{"compound": "cubic Ga7AlAs8", "space_group": "F-43m", "system": "manganese at an interstitial site, atomically ordered alloy", "method": "r2SCAN", "nearest-neighbor Mn-As distance (charge state +2) [Å]": 2.51, "nearest-neighbor Mn-As distance (charge state +1) [Å]": 2.46}